Computed values

When CeRhIn [P-62m] is calculated with r2SCAN, the ω<sub>p</sub> is 2.48 eV, the Fermi velocity v<sub>F</sub> (rms) is 1.86 ×10⁵ m/s, the ρ·λ is 21.0 ×10⁻¹⁶ Ω m², the lowest plasma frequency ω<sub>p</sub> is 2.21 eV, the ħω_p (max) is 2.96 eV and the product of resistivity and electron mean free path along the most favourable axis is 14.9 ×10⁻¹⁶ Ω m².
We ran r2SCAN on Ti3RuRh2 [P4/mmm] and found that its ω<sub>p</sub> is 4.62 eV, its Fermi velocity v<sub>F</sub> (rms) is 3.54 ×10⁵ m/s, its ρ·λ is 8.64 ×10⁻¹⁶ Ω m², its lowest plasma frequency ω<sub>p</sub> is 3.25 eV, its ħω_p (max) is 5.17 eV and its product of resistivity and electron mean free path along the most favourable axis is 6.92 ×10⁻¹⁶ Ω m².
We ran r2SCAN on Mg<sub>2</sub>Zr<sub>2</sub>GaAl [No. 187] and found that its ω<sub>p</sub> is 2.30 eV, its Fermi velocity v<sub>F</sub> (rms) is 3.67 ×10⁵ m/s, its ρ·λ is 37.2 ×10⁻¹⁶ Ω m², its lowest plasma frequency ω<sub>p</sub> is 2.15 eV, its ħω_p (max) is 2.56 eV and its product of resistivity and electron mean free path along the most favourable axis is 32.9 ×10⁻¹⁶ Ω m².
When CuGa [No. 62] is calculated with r2SCAN, the ω<sub>p</sub> is 6.37 eV, the Fermi velocity v<sub>F</sub> (rms) is 9.99 ×10⁵ m/s, the ρ·λ is 12.8 ×10⁻¹⁶ Ω m², the lowest plasma frequency ω<sub>p</sub> is 5.54 eV, the ħω_p (max) is 7.07 eV and the product of resistivity and electron mean free path along the most favourable axis is 11.0 ×10⁻¹⁶ Ω m².